{"formula": "V3BiSb", "sg": "R-3m", "xc": "PET-MAD-S 1.6 (machine-learned potential)", "remark": "doubtful: the cell and its end members may not have kept one structure", "enthalpy of mixing ΔH_mix from the R-3m end members V3Sb2 and V3Bi2 [meV per atom]": 11.35}